Within HSE06 on r2SCAN geometries, an O atom (neighbours Ga at 1.87 Å (which has 3 O), In at 2.13 Å (5 O), Ga at 2.15 Å (5 O), In at 2.23 Å (5 O); 3.27 Å from the defect) at an O vacancy holding one H (charge 0; as H on metal; the missing O was bonded to 1 In and 2 Ga; nearest metals Ga at 1.7 Å, In at 1.9 Å, Ga at 2.3 Å, Ga at 3.3 Å and In at 3.4 Å) in amorphous In-Ga-O with In:Ga = 1:5 (remark: not checked against measurements; a learned potential made the glass; this form is never the stable one in HSE06) is found to have an isotropic ¹⁷O hyperfine coupling of -78.0 MHz, a principal ¹⁷O hyperfine value (smallest in size) of -65.0 MHz, a principal ¹⁷O hyperfine value (middle in size) of -66.0 MHz and a principal ¹⁷O hyperfine value (largest in size) of -102 MHz.